First-principles data

* unpassivated (110) face of rutile-structured TiO₂, ordered monolayer of the phosphonic acid C18H39O3P (R-PO(OH)2 → RPO3H* + H*, R = octadecyl, H* on a surface anion), 3.49 molecules per nm², 2 per cell: r²SCAN+rVV10 on rev-vdW-DF2 geometries (remark: not checked against measurements; sensitive to the slab's thickness; protons moved, so the layer isn't quite the equation's product) monolayer formation energy per molecule from the uncoated substrate and the vapor (negative values favorable) -4.09 eV